4H-SiC(0001), with one H on each top Si atom, reaction Si-H* + InMe3 → Si-InMe2* + CH4 (ligand exchange on a hydrogen-ended surface), 0.98 nm² cell | RPBE//r2SCAN+rVV10 (remark: not checked against measurements; on the hexagonally stacked one of this polytype's two terraces) | intrinsic activation energy (adsorbed state to transition state): 1.98 eV | transition state energy E_TS referenced to the non-interacting reactants: 2.19 eV | reverse barrier from the adsorbed products: 2.50 eV | overall barrier E_b (biggest climb from any state to a downstream state, up to and including desorption): 2.19 eV
otherwise clean Ge(001)-2×1, reaction SiHCl2* → SiHCl* + Cl* (decomposition of an adsorbed fragment; the group's Cl moves to a surface Ge atom that is bonded to its site, and its Si atom bonds to a surface Ge atom that is bonded to its site) at neighbouring atoms of two dimers in one row (Ge-SiHCl2 and Ge-H), 2.56 nm² cell | HSE06-D3(BJ)//r2SCAN+rVV10 (remark: r2SCAN+rVV10 missed its lab check on barriers; a state with two lone dangling bonds may have a lower, spin-polarized form; the reference surface relaxed to a lower form) | E_act: 0.93 eV | E_a,rev: 0.58 eV
amorphous SiO2 with 1.4 × 10¹⁴ free OH groups/cm², etch step (*O)3Si(OH) + HF(g) + HF(g) → (*O)3SiF + HF(g) + H2O(g) (HF replacing OH, with a second HF as the proton's relay), reacting Si initially has O nearest neighbors at 1.62, 1.63, 1.65 and 1.66 Å and loses its bond to the one at 1.62 Å, 1.45 nm² cell | HSE06-D3(BJ)//r2SCAN+rVV10 with a ωB97M-V cluster correction (remark: r2SCAN+rVV10 missed its lab check on barriers; a higher saddle may lie on the way; one patch of a glass that a learned potential made; one site of one small amorphous model; the barrier may be largely the molecule's release from another site; the surface is metastable, as it has a lower form) | barrier height ΔE‡ above the adsorbed pre-reaction complex: 1.11 eV | transition state energy E_TS referenced to the free reactants: -0.19 eV | reverse barrier from the adsorbed products: 0.67 eV
fluorinated α-Al2O3 (0001) surface with an F coverage of 15.3 nm⁻², ligand transfer F* + TiCl4 → Cl* + TiFCl3, which hands Cl to a top Al atom (originally bonded to 3 O and 3 F; already with 1 Cl in place of as many F), 1.37 nm² surface cell | RPBE//r2SCAN+rVV10 (remark: r2SCAN+rVV10 missed its lab check on barriers; a higher saddle may lie on the way; a surface atom is also pulled from its site) | barrier height measured from the adsorbed state: 1.09 eV | apparent activation barrier relative to the separated reactants: 1.31 eV | reverse barrier from the adsorbed products: -0.27 eV
otherwise clean InAs(110), reaction In(CH3)2* → InCH3* + CH3* (decomposition of an adsorbed fragment; the group's CH3 moves to a surface In atom that is three or more bonds from its site, and its In atom bonds to a surface In atom that is bonded to its site) at two bonded surface atoms (In-CH3 and As-In(CH3)2), 1.57 nm² cell | HSE06-D3(BJ)//r2SCAN+rVV10 (remark: r2SCAN+rVV10 missed its lab check on barriers) | E_act: 0.69 eV | E_a,rev: 0.28 eV
Ti(0001) with its terrace covered by 0.8 Br per nm², etch step *TiBr + *Br → TiBr2(g) (the Ti is an adatom, and takes Br from the terrace), 1.19 nm² surface cell | r2SCAN+rVV10 (remark: not checked against measurements; a higher saddle may lie on the way; a lower path may exist; other bonds change too; r2SCAN+rVV10's magnetism here may be an artefact) | E_act: 0.06 eV | reverse barrier from the adsorbed products: 0.06 eV
β-Si3N4 (0001) slab, Si-H coverage 6.0 nm⁻² and NH coverage 6.0 nm⁻², etch step (*N)2(*NH)SiH + HF(g) + NH3(g) → (*N)(*NH)SiHF + *NH + NH3(g) (HF breaking the Si-N back bond (to *N), with NH3 as the proton's relay), 1.50 nm² surface cell | rev-vdW-DF2//r2SCAN+rVV10 (remark: r2SCAN+rVV10 missed its lab check on barriers) | barrier height ΔE‡ above the adsorbed pre-reaction complex: 1.06 eV | transition state energy E_TS referenced to the free reactants: -0.05 eV | reverse barrier from the adsorbed products: 0.18 eV
clean InP(110) surface, reaction SiH4(g) → SiH3* + H* (dissociative adsorption; SiH3 goes to the P atom and H to the In atom) at two top atoms that face each other across a trough (bare In and bare P), 1.47 nm² supercell | HSE06-D3(BJ)//r2SCAN+rVV10 (remark: r2SCAN+rVV10 missed its lab check on barriers) | intrinsic activation energy (adsorbed state to transition state): 0.32 eV | transition state energy E_TS referenced to the non-interacting reactants: -0.13 eV | E_a,rev: 0.35 eV | maximum cumulative rise in energy from any state to a later one on the reaction profile, net of any dips: 0.32 eV
(110)-oriented silicon in which every top surface atom carries one H atom, etch step H2O2(g) → H2O (near the surface, with no covalent bond to it) + O (on the site's own Si and its neighbour Si), with the surface's Si-Si parted (the first reaction of H2O2 near the Si-Si back bond of (*Si)(*SiH)2SiF), 1.25 nm² surface cell | r2SCAN+rVV10 (remark: this method missed its lab check on barriers; a structure isn't fully relaxed; another bond may react more easily) | barrier height ΔE‡ above the adsorbed pre-reaction complex: 0.59 eV | transition state energy E_TS referenced to the free reactants: 0.28 eV | E_a,rev: 5.41 eV | largest energy rise from any state to a later one on the reaction profile (overall barrier): 0.59 eV
AlN(000-1) under H coverage, reaction SiH2Cl2(g) + H* → SiH2Cl* + HCl(g) (exchange with a surface group; the molecule's Cl atom bonds to the surface group's H atom, and the rest of the molecule stays on the surface) at a surface N atom, H on three of every four top atoms, 1.00 nm² cell | RPBE//r2SCAN+rVV10 (remark: not checked against measurements; a higher saddle may lie on the way) | intrinsic activation energy (adsorbed state to transition state): 3.05 eV | transition state energy E_TS referenced to the non-interacting reactants: 2.63 eV | reverse barrier from the adsorbed products: 1.89 eV
hydroxyl-terminated hexagonal La2O3(0001) with a surface OH density of 10.0 nm⁻², reaction O-H* + ZnEt2 → O-ZnEt* + C2H6 (first ligand exchange), 1.20 nm² surface cell | ωB97M-V//r2SCAN+rVV10 (remark: r2SCAN+rVV10 missed its lab check on barriers) | ΔE‡ (from the adsorbed state): 1.02 eV | relative energy of the transition state (zero = separated reactants): -0.24 eV | reverse barrier from the adsorbed products: 1.72 eV | max(E_j − E_i) over all states i and later states j of the reaction path, including the desorbed state: 1.02 eV
bare anatase TiO2 (001) slab, etch step *Ti + *OH + HBr(g) → *Ti-Br + H2O(g) (HBr turning OH into H2O; once the site has reacted with 1 HBr), 1.28 nm² surface cell | rev-vdW-DF2//r2SCAN+rVV10 (remark: not checked against measurements; a barrierless path may exist; a higher saddle may lie on the way; no saddle was found; the surface is metastable, as it has a lower form) | activation energy from the initial state: 0.97 eV
otherwise H-terminated Si(001)-(2×1), reaction Ga(CH3)2* + H* → GaCH3* + CH4(g) (elimination from an adsorbed fragment; the group's CH3 leaves with the other site's H) at neighbouring atoms of two dimers in one row (Ge-Ga(CH3)2 and Ge-H), 2.36 nm² supercell | HSE06-D3(BJ)//r2SCAN+rVV10 (remark: not checked against measurements) | barrier height ΔE‡: 1.69 eV | reverse barrier from the adsorbed products: 1.66 eV
bare WZ ZnO (10-10) surface, etch step (*F)(*O)3ZnF → the surface without it + ZnF2(g) (ZnF2 leaving; once the site has reacted with 2 HF), 1.34 nm² surface cell | r2SCAN+rVV10 (remark: not checked against measurements; a higher saddle may lie on the way; it's only for a move to another site; the saddle may be that of another motion) | forward barrier height ΔE‡: 2.39 eV | reverse barrier from the adsorbed products: 0.64 eV | max(E_later − E_earlier) over all pairs of states on the reaction pathway, desorption included: 3.68 eV
clean GaAs(110), reaction AsH3(g) → AsH2* + H* (dissociative adsorption; AsH2 goes to the Ga atom and H to the P atom) at two bonded surface atoms (bare Ga and bare P), 1.35 nm² cell | r2SCAN+rVV10 (remark: this method missed its lab check on barriers; the saddle may be that of another motion) | ΔE‡ (from an intermediate): 1.02 eV | relative energy of the transition state (zero = separated reactants): 0.23 eV | reverse barrier relative to an intermediate state: 0.41 eV
otherwise uncovered (10-10) surface of InN, reaction Ga(C2H5)3(g) + NH2* → NH(Ga(C2H5)2)* + C2H6(g) (exchange with a surface group; the two bonds swap partners) at a surface In atom, neighbouring N site occupied by H, cell area 1.61 nm² | HSE06-D3(BJ)//r2SCAN+rVV10 (remark: not checked against measurements; a higher saddle may lie on the way; other bonds change too; the surface rearranged as it relaxed) | ΔE‡ (from an intermediate): 2.96 eV | relative energy of the transition state (zero = separated reactants): -0.16 eV | reverse barrier relative to an intermediate state: 1.99 eV | max(E_j − E_i) over all states i and later states j of the reaction path, including the desorbed state: 3.06 eV
GaN(10-10) with each topmost Ga capped by one NH2 and each topmost N by one H, etch step *Ga + *NH2 + HF(g) → *Ga-F + NH3(g) (HF turning NH2 into NH3; once the site has reacted with 1 HF), 0.99 nm² surface cell | r2SCAN+rVV10 (remark: not checked against measurements; a barrierless path may exist; a higher saddle may lie on the way; a lower path may exist; the saddle covers only a later part of the step; the saddle may be that of another motion) | activation energy relative to the start of the reaction path: 1.24 eV | transition state energy E_TS referenced to the free reactants: 0.48 eV | max(E_later − E_earlier) over all pairs of states on the reaction pathway, desorption included: 1.24 eV
amorphous HfO2 with 6.7 F per nm², ligand transfer F* + Sn(acac)2 → acac* + SnF(acac), which hands acac to a top Hf atom (originally bonded to 5 F and 1 O), 1.19 nm² cell | RPBE//r2SCAN+rVV10 (remark: r2SCAN+rVV10 missed its lab check on barriers; a higher saddle may lie on the way; a lower path may exist; one patch of a glass that a learned potential made; the saddle may be that of another motion; the surface is metastable, as it has a lower form) | barrier height measured from the adsorbed state: 1.22 eV | apparent activation barrier relative to the separated reactants: 0.91 eV | barrier for the reverse step, starting from an intermediate: 0.37 eV
zinc-blende-structure ZnS(110), clean, etch step *ZnF + HF(g) → *ZnF-F + H (on 1 S) (HF splitting its H-F bond; once the site has reacted with 1 HF), 1.22 nm² surface cell | rev-vdW-DF2//r2SCAN+rVV10 (remark: not checked against measurements; a barrierless path may exist; a higher saddle may lie on the way; the saddle covers only a later part of the step) | barrier height measured from the adsorbed state: 1.19 eV | apparent activation barrier relative to the separated reactants: 0.06 eV | effective activation energy E_a,eff (largest uphill climb from any state to a later one): 1.19 eV
a-InGaZnO4, reaction Zn-O + H2S → Zn-SH + H-O of one molecule with one Zn-O bond, at one 1.97 Å bond picked for a low transition state and for a low product, with the attacked Zn bonded to 4 O, and the leaving O to 2 Zn and 2 In at angles of 84°, 113° and 166° to the bond | r2SCAN on r2SCAN+rVV10 geometries (remark: barely checked against measurements; a learned potential made the glass; other bonds change too; probably about 0.2 eV too low, to judge by coupled cluster on molecules; the search is unsure in glasses with a metal; includes the molecule's move from another atom, where it may react more easily; the attacked bond doesn't fully break) | E_act with respect to the molecule's most favorable state next to the bond: 0.18 eV
amorphous SiBCN network in which 8% of the atoms are hydrogen (simulation cell Si28B24N54C8H10), reaction Si-N + HBr → Si-Br + H-N of one molecule with one Si-N bond, at the bond giving the lowest saddle point located | rev-vdW-DF2 on r2SCAN+rVV10 geometries (remark: barely checked against measurements; the glass is a bond-switching model; this glass's gap and easiest reactions may be those of defects; probably about 0.2 eV too low, to judge by coupled cluster on molecules; the molecule may have easier ways to react; the attacked bond doesn't fully break) | E_act with respect to the molecule's most favorable state next to the bond: 0.20 eV
amorphous GeSe, reaction Ge-Ge + H2 → Ge-H + H-Ge of one molecule with one Ge-Ge bond, at one 2.55 Å bond picked as typical, with the attacked Ge bonded to 2 Se and 2 Ge, and the leaving Ge to 3 Se and 1 Ge at angles of 105°, 115° and 132° to the bond | rev-vdW-DF2 on r2SCAN+rVV10 geometries (remark: barely checked against measurements; a learned potential made the glass; other bonds change too; probably about 0.2 eV too low, to judge by coupled cluster on molecules; a higher saddle may lie on the way) | E_act with respect to the molecule's most favorable state next to the bond: 0.81 eV
amorphous As2Se3, reaction Se-Se + HCl → Se-Cl + H-Se of one molecule with one Se-Se bond, at the bond with the lowest transition state found | r2SCAN on r2SCAN+rVV10 geometries (remark: barely checked against measurements; a learned potential made the glass; probably about 0.2 eV too low, to judge by coupled cluster on molecules) | E_act with respect to the molecule's most favorable state next to the bond: 0.58 eV
hydroxylated (110) face of rutile SnO2 with 4.7 terminal OH and 4.7 bridging OH per nm², reaction O-H* + O-SnMe3* → (O)2SnMe2* + CH4 (later ligand exchange; following O-H* + SnMe4 → O-SnMe3* + CH4; the grafted Sn is bonded to one O of the surface), 1.29 nm² surface cell | HSE06-D3(BJ)//r2SCAN+rVV10 (remark: r2SCAN+rVV10 missed its lab check on barriers; sensitive to the slab's thickness) | E_act: 1.29 eV | reverse barrier from the adsorbed products: 1.54 eV
bare Cu2O(111), reaction TiCl4 → TiCl3* + Cl* (dissociative adsorption), 1.24 nm² cell | r2SCAN+rVV10 (remark: this method missed its lab check on barriers; other bonds change too) | intrinsic activation energy (adsorbed state to transition state): 0.33 eV | transition state energy E_TS referenced to the non-interacting reactants: -2.77 eV | E_a,rev: 0.07 eV
a-Zr2Al2O7, reaction Al-O + H2 → Al-H + H-O of one molecule with one Al-O bond, at the bond giving the lowest saddle point located | r2SCAN+rVV10 (remark: barely checked against measurements; a learned potential made the glass; probably about 0.2 eV too low, to judge by coupled cluster on molecules; the search is unsure in glasses with a metal) | E_act with respect to the molecule's most favorable state next to the bond: 0.33 eV
bare Ge(001)-2×1 surface, reaction AsH3(g) → AsH2* + H* (dissociative adsorption; AsH2 goes to the B atom and H to the Ge atom) at the two atoms of one dimer (bare Ge and bare B), 2.56 nm² surface cell | HSE06-D3(BJ)//r2SCAN+rVV10 (remark: r2SCAN+rVV10 missed its lab check on barriers) | ΔE‡ (from the adsorbed state): 0.76 eV | relative energy of the transition state (zero = separated reactants): -0.38 eV | E_a,rev: 1.38 eV
Ni(111) with its terrace covered by 1.2 Cl per nm², etch step *Ni + *Cl → NiCl(g) (the Ni is an adatom, and takes Cl from the terrace), 0.83 nm² surface cell | r2SCAN+rVV10 (remark: not checked against measurements; a higher saddle may lie on the way) | E_act: 0.17 eV | reverse barrier from the adsorbed products: 0.09 eV
pristine monoclinic ZrO2(001), etch step *OH + *OH → *O + H2O(g) (H2O forming from OH and a neighbouring OH; once the site has reacted with 2 HBr), 1.07 nm² surface cell | RPBE//r2SCAN+rVV10 (remark: not checked against measurements; a higher saddle may lie on the way; the initial surface may have a lower form; the saddle covers only a later part of the step; the surface is metastable, as it has a lower form) | activation energy from the initial state: 0.14 eV | largest cumulative energy rise from any state to a later one on the reaction and desorption pathway: 0.61 eV
otherwise H-covered diamond(001)-2×1, reaction NH3(g) → NH2* + H* (dissociative adsorption) at the two atoms of one dimer (bare C and bare C), 1.01 nm² cell | ωB97M-V//r2SCAN+rVV10 (remark: r2SCAN+rVV10 missed its lab check on barriers) | ΔE‡ (from the adsorbed state): 0.62 eV | relative energy of the transition state (zero = separated reactants): 0.39 eV | E_a,rev: 3.41 eV